{"compound": "amorphous SiO2 film surface with an areal OH density of 4.1/nm²", "system": "reaction [C2H3O2]* + Hf(NEtMe)4 → NEtMe* + [C2H3O2]Hf(NEtMe)3 (Hf(NEtMe)4 = tetrakis(ethylmethylamido)hafnium) at a full inhibitor layer of acetic acid (bound by AcOH + OH* → C2H3O2* + H2O; 3.4 per nm²), less one molecule per cell,, 1.45 nm² cell, gas at 10 Pa", "method": "transition-state theory on rev-vdW-DF2//r2SCAN+rVV10", "remark": "not checked against measurements; from a constrained structure, not a true saddle; one patch of a glass that a learned potential made; the slab has a lower form; with estimated vibrations", "log10 k_fwd (k_fwd in s⁻¹, adsorbed reactant) at 250 °C": 6.2}
{"compound": "a-In-Zn-O (cation ratio In:Zn = 2:1)", "system": "O atom (bonded to 4 In; to 3 In without the defect; 3.40 Å from the defect) at interstitial H (charge -1; as a hydroxyl; nearest metals Zn at 2.3 Å, Zn at 2.5 Å, In at 2.7 Å, In at 2.9 Å and In at 2.9 Å)", "method": "LAK on r2SCAN geometries", "remark": "such values missed their lab check; a learned potential made the glass; it may ionize in a larger cell; metals trap two of the electrons, and in HSE06 such forms are almost never as stable as charge +1; includes a lasting rearrangement of the glass", "¹⁷O quadrupolar coupling constant C_Q [MHz]": 3.57}